Computed values

| Formula | Symmetry | Case | Method | Remark | Result |
|---|---|---|---|---|---|
| CuMg$_{14}$MnO$_{16}$ | P4/mmm | - | r2SCAN | doubtful | density of states within about 0.4 eV of the Fermi level 0.067 states/eV per atom; spin polarisation near the Fermi level 2.28 % |
| As$_{2}$GaIn$_{3}$N$_{2}$ | P-4m2 | - | PBEsol | - | density of states within about 0.4 eV of the Fermi level 0.177 states/eV per atom |
| Sr5Si3 | I4/mcm | - | PBEsol | doubtful | density of states within about 0.4 eV of the Fermi level 0.489 states/eV per atom |
| PtNiSi4 | R-3m | - | PBEsol | - | density of states within about 0.4 eV of the Fermi level 0.273 states/eV per atom |
| MoSi$_{8}$Ta$_{2}$W | Cmm2 | ε$_{biax}$ = -3% in the (100) plane | PBE | - | density of states within about 0.4 eV of the Fermi level 0.229 states/eV per atom; energy relative to the unstrained cell 45.91 meV/atom; mean in-plane stress, positive in tension -18.55 GPa |
| C$_{4}$Ge$_{2}$Si$_{5}$Sn | Cm | biaxially strained by +2.25% in the (010) plane, cell otherwise fixed | PBEsol | - | density of states within about 0.4 eV of the Fermi level 0.152 states/eV per atom; energy relative to the unstrained cell 14.56 meV/atom; mean in-plane stress, positive in tension 7.048 GPa |
| C$_{5}$Si$_{7}$ | P3m1 | - | r²SCAN+D3(BJ) | - | density of states within about 0.4 eV of the Fermi level 0.161 states/eV per atom |
| NiSi$_{8}$Ti$_{7}$ | Pm | ε$_{biax}$ = -2.4% in the (001) plane | r2SCAN | - | density of states within about 0.4 eV of the Fermi level 0.497 states/eV per atom; energy relative to the unstrained cell 15.36 meV/atom; mean in-plane stress, positive in tension -7.291 GPa |
| O$_{4}$TaW | P-42$_{1}$m | +3% [100] uniaxial strain | LAK | - | density of states within about 0.4 eV of the Fermi level 0.343 states/eV per atom |
| Ni$_{5}$Te$_{8}$ | P-3m1 | cell parameters taken from Cr$_{5}$Te$_{8}$ | PBEsol | - | density of states within about 0.4 eV of the Fermi level 0.660 states/eV per atom |
| ordered Si$_{2.5}$Ge$_{0.5}$Sb$_{4}$ | Pm | +2% [100] uniaxial strain | LDA | doubtful | density of states within about 0.4 eV of the Fermi level 0.302 states/eV per atom |
| AlB2N3 | P3m1 | - | rVV10 | doubtful: the average over energy may be far from the value at the Fermi level itself, and can even change the other way | density of states within about 0.4 eV of the Fermi level 0.182 states/eV per atom |
| CGeSi$_{2}$ | P3m1 | - | LDA | - | density of states within about 0.4 eV of the Fermi level 0.231 states/eV per atom |
| Au2CuSn3 | Cm | -2% biaxial strain in the (010) plane | PBEsol | doubtful | density of states within about 0.4 eV of the Fermi level 0.363 states/eV per atom |
| SSeSn$_{4}$Te$_{6}$ | Pm | - | PBEsol | doubtful: the cells may differ in a second way, such as a distortion that only some of them made, so their differences needn't come from the stated change | density of states within about 0.4 eV of the Fermi level 0.407 states/eV per atom |
| Al$_{2}$C$_{4}$Nb$_{3}$Ti$_{3}$ | P3m1 | biaxially strained by +1.5% in the (0001) plane, cell otherwise fixed | LDA | - | density of states within about 0.4 eV of the Fermi level 0.336 states/eV per atom |